Simulation summary

LiMgCdGaO4 [P2/m]
functional: G0W0 with the Bethe-Salpeter equation (from r2SCAN)
lowest zero-momentum exciton energy EX (G0W0/BSE): 4.43 eV
computed Eb of the optical-gap exciton: 0.31 eV

zincblende aluminum phosphide
functional: G0W0 with the Wannier-Mott model (from r2SCAN)
remark: with the binding by the Wannier-Mott model
lowest zero-momentum exciton energy EX (G0W0/BSE): 4.43 eV

KNbO2 [P-6m2]
functional: G0W0 with the Bethe-Salpeter equation (from r2SCAN)
lowest zero-momentum exciton energy EX (G0W0/BSE): 2.08 eV
computed Eb of the optical-gap exciton: 0.20 eV

Li2Mg5In2O9 [C2/m]
functional: G0W0 with the Bethe-Salpeter equation (from r2SCAN)
lowest zero-momentum exciton energy EX (G0W0/BSE): 5.38 eV
computed Eb of the optical-gap exciton: 0.36 eV

Pd(SeO3)2 [P21/c]
functional: G0W0 with the Bethe-Salpeter equation (from r2SCAN)
lowest zero-momentum exciton energy EX (G0W0/BSE): 2.24 eV
computed Eb of the optical-gap exciton: 0.93 eV